Calculated properties

Sc_Np in a sheet of NpSeO5 (1 out of 4) was studied in r2SCAN meta-GGA, where its net spin moment of the cell equals 0.000 μB and its largest spin moment on one atom equals 0.000 μB.

B_N (next to 3 Ta and 3 V) in Ta2NbVN4 (space group No. 187) (1 out of 16) was studied in r2SCAN meta-GGA (remark: doubtful: the moment doesn't fit the electron count, so bands are partly filled on this k-mesh), where its net spin moment of the cell equals 0.592 μB and its largest spin moment on one atom equals 0.107 μB.

Within mBEEF, Mn substituting for Cr in Ti2CrIr (space group P4/mmm) (25% Mn) (remark: doubtful) is found to have a net spin moment of the cell of 2.426 μB and a largest spin moment on one atom of 1.441 μB.

Pb_Al (site 2 of 3) in Ga5Al3As8 (space group No. 160) (1 out of 9) was studied in PBEsol+D3 (remark: doubtful), where its net spin moment of the cell equals 0.000 μB and its largest spin moment on one atom equals 0.000 μB.

Cr_Mo in WMoS2Te2 (space group No. 160) (1 out of 4) was studied in rVV10 (remark: doubtful), where its net spin moment of the cell equals 0.222 μB and its largest spin moment on one atom equals 0.800 μB.

Within r2SCAN+D3(BJ), O_F in scheelite-type LiScF4 (1 out of 16) is found to have a net spin moment of the cell of 1 μB and a largest spin moment on one atom of 0.823 μB.

Neutral V_S in Na6S2O9 (space group No. 139) (34-atom simulation cell) was studied in PBEsol+SOC, where its net spin moment of the cell equals 6 μB, its largest spin moment on one atom equals 1.216 μB and its largest orbital moment on one atom, in size equals 0.002 μB.

Within rVV10, Cu_Mo in α-MoTe2 (1 out of 8) (remark: doubtful) is found to have a net spin moment of the cell of 0.333 μB and a largest spin moment on one atom of 0.056 μB.

Ti_Ga in chalcopyrite AgGaSe2 (space group No. 122) (1 out of 8) was studied in r2SCAN+rVV10, where its net spin moment of the cell equals 1 μB and its largest spin moment on one atom equals 0.838 μB.

Fe substituting for Sn (site 3 of 4) in HfSn4S3Se7 (space group P3m1) (1 in 12) was studied in DFT (PBEsol), where its net spin moment of the cell equals 1.91 μB and its largest spin moment on one atom equals 1.994 μB.

Within DFT (PBEsol), Pt substituting for Ag (4-fold site) in Ag2SiS3 (space group P21/c) (1 in 8) (remark: doubtful) is found to have a net spin moment of the cell of 0.499 μB and a largest spin moment on one atom of 0.146 μB.

Within r2SCAN meta-GGA, neutral V_In (4-fold site) in MgCdIn4O8 (space group No. 12) (28-atom simulation cell) is found to have a net spin moment of the cell of 3 μB and a largest spin moment on one atom of 0.691 μB.